According to PBEsol, Mn substituting for Ni in Fe2NiZnN (space group P4/mmm) (16.7% Mn) has a density of states within about 0.4 eV of the Fermi level of 0.869 states/eV per atom, a spin polarisation near the Fermi level of -20.59 %, a net spin moment of the cell of 21.08 μB and a largest spin moment on one atom of 1.696 μB.
According to r2SCAN-L, AuAl7 intermetallic (space group Fm-3m) (remark: doubtful) has a density of states within about 0.4 eV of the Fermi level of 0.353 states/eV per atom.
According to HSE06, LaYGaAl intermetallic (space group F-43m) has a density of states within about 0.4 eV of the Fermi level of 0.334 states/eV per atom.
According to r2SCAN, Cu2Ca3O4Br2 (space group I4/mmm) has a density of states within about 0.4 eV of the Fermi level of 0.135 states/eV per atom.
At the rVV10 level, a substitutional Cl impurity at the Se site (site 2 of 5) in tantalum tin selenide (TaSn4Se10) (space group P-3m1) (site fraction 1/30) shows a density of states within about 0.4 eV of the Fermi level of 0.318 states/eV per atom.
According to WC, ScAgSn intermetallic (space group P63mc) has a density of states within about 0.4 eV of the Fermi level of 0.312 states/eV per atom.
According to PBEsol, a neutral Al-on-Ni antisite defect in CaNi3Al2 intermetallic (space group P6/mmm) (36-atom supercell) has a density of states within about 0.4 eV of the Fermi level of 0.483 states/eV per atom.
According to r2SCAN+D3(BJ), a substitutional C impurity at the N site (next to 3 Mg, 2 Ta and 1 Ti) in magnesium tantalum titanium nitride (Mg4Ta3TiN8) (space group R-3m) (site fraction 1/16) has a density of states within about 0.4 eV of the Fermi level of 0.251 states/eV per atom.
At the HSE06 level, a neutral Y-on-Ge antisite defect (site 2 of 3) in yttrium copper gallium germanide (Y2Cu3GaGe4) (space group P-4m2) (30-atom supercell) shows a density of states within about 0.4 eV of the Fermi level of 0.279 states/eV per atom.
At the HSE06 level, a substitutional Mn impurity at the Cu site in AgCuAl6 intermetallic (space group Fm-3m) (site fraction 1/4) shows a density of states within about 0.4 eV of the Fermi level of 0.340 states/eV per atom, a net spin moment of the cell of 3.83 μB and a largest spin moment on one atom of 4.123 μB.
According to SOGGA, a substitutional Ru impurity at the Co site (site 2 of 10) in Co10NiCu intermetallic (space group P3m1) (Ru doping level: 3.33%) has a density of states within about 0.4 eV of the Fermi level of 1.017 states/eV per atom, a spin polarisation near the Fermi level of -42.07 %, a net spin moment of the cell of 47.04 μB and a largest spin moment on one atom of 1.639 μB.
According to r2SCAN+D3(BJ)-ATM+SOC, a neutral Sc-on-Zr antisite defect (site 2 of 4) in ScHfZr6 intermetallic (space group Amm2) (32-atom supercell) has a density of states within about 0.4 eV of the Fermi level of 0.875 states/eV per atom.
According to r2SCAN, Cd substituting for Fe (next to 8 Fe) in Fe11Si5 (space group Pm-3m) (1 in 22) has a density of states within about 0.4 eV of the Fermi level of 0.723 states/eV per atom, a spin polarisation near the Fermi level of -40.76 %, a net spin moment of the cell of 42.8 μB and a largest spin moment on one atom of 2.801 μB.
At the HSE06 level, a neutral Sr-site vacancy (14-fold site) in ordered Sr1.5Ca0.5Zn (space group P4/mmm) (24-atom supercell) shows a density of states within about 0.4 eV of the Fermi level of 0.777 states/eV per atom.
According to r2SCAN, a substitutional Sb impurity at the Ca site in calcium tantalum oxide (Ca6TaO8) (space group Fm-3m) (Sb doping level: 8.33%) has a density of states within about 0.4 eV of the Fermi level of 0.074 states/eV per atom.
According to HSE06, a substitutional Cu impurity at the Au site (3-fold site) in Sr3Au4Al2 intermetallic (space group C2/m) (site fraction 1/12) has a density of states within about 0.4 eV of the Fermi level of 0.443 states/eV per atom.
At the GAM level, a substitutional Ag impurity at the Na site in Na2LiAu3 intermetallic (space group P63/mmc) (site fraction 1/12) shows a density of states within about 0.4 eV of the Fermi level of 0.282 states/eV per atom.
According to PBEsol, Mo5B2As (space group I4/mcm) has a density of states within about 0.4 eV of the Fermi level of 0.683 states/eV per atom, a shear modulus (Hill average) of 115.3 GPa, a Young's modulus (Hill average) of 304.1 GPa, an elastic constant C11 of 450.6 GPa, an elastic constant C12 of 178.8 GPa and an elastic constant C13 of 231.0 GPa.
At the HSE06 level, a neutral Ag-site vacancy (14-fold site) in LaAg6Al2 intermetallic (space group P4/mmm) (36-atom supercell) shows a density of states within about 0.4 eV of the Fermi level of 0.383 states/eV per atom.
According to MS-PBEl, Co3Zn (space group P-6m2) has a density of states within about 0.4 eV of the Fermi level of 0.724 states/eV per atom, a spin polarisation near the Fermi level of -49.23 % and a largest spin moment on one atom of 1.839 μB.
At the PBEsol level, Au7GaSn2Sb2 (space group I4/mmm) shows a density of states within about 0.4 eV of the Fermi level of 0.447 states/eV per atom.
According to r2SCAN, NiAg8In5 intermetallic (space group Pm) has a density of states within about 0.4 eV of the Fermi level of 0.335 states/eV per atom.
At the r2SCAN level, a neutral Sb vacancy in Au3In2Sb (space group C2/m) (36-atom cell) (remark: doubtful) shows a density of states within about 0.4 eV of the Fermi level of 0.342 states/eV per atom.
According to PBEsol, the neutral Y self-interstitial in LaYSc6 intermetallic (space group P-6m2) (24-atom supercell) has a density of states within about 0.4 eV of the Fermi level of 1.464 states/eV per atom.
According to MS0, ZrTi2N3 (space group P-62c) has a density of states within about 0.4 eV of the Fermi level of 0.334 states/eV per atom, a spin polarisation near the Fermi level of -13.46 %, a largest spin moment on one atom of 0.707 μB and an energy of mixing from TiN and ZrN in the P-62m structure of 16.51 meV/atom.
According to PBEsol, MgYIn (space group P-62m) has a density of states within about 0.4 eV of the Fermi level of 0.347 states/eV per atom.
At the r2SCAN level, a neutral Co-site vacancy in Ru5Co intermetallic (space group R32) (24-atom supercell) shows a density of states within about 0.4 eV of the Fermi level of 0.982 states/eV per atom.
At the TM level, VTa5CN5 (space group P3m1) shows a density of states within about 0.4 eV of the Fermi level of 0.299 states/eV per atom.
At the HSE06 level, Cu substituting for Pt (site 1 of 2) in RhPt3 (space group P4/mmm) (under +2.4% of biaxial strain in the (001) plane, 1 in 24) shows a density of states within about 0.4 eV of the Fermi level of 1.087 states/eV per atom.
At the PBEsol level, a substitutional Al impurity at the Pd site (11-fold site) in palladium silicide (Pd2Si) (space group P-62m) (Al doping level: 8.33%) shows a density of states within about 0.4 eV of the Fermi level of 0.228 states/eV per atom.
According to MS0, a neutral Pb-on-Li antisite in β-LiPb (space group Pm-3m) (32-atom cell) has a density of states within about 0.4 eV of the Fermi level of 0.328 states/eV per atom.
According to r2SCAN, a substitutional B impurity at the N site (next to 3 Mo and 3 Zr) in zirconium molybdenum nitride (ZrMoN2) (space group Pnma) (site fraction 1/16) has a density of states within about 0.4 eV of the Fermi level of 0.251 states/eV per atom.